Calculated properties

The (001) surface of Sr5ZnSn2N2 in P4/mmm was studied in RPBE, where its ΔE_N (RPBE) equals 0.60 eV.
Within RPBE, GaIr3La2(0001) in R-3m, #166 is found to have a ΔE_N (RPBE) of -0.93 eV.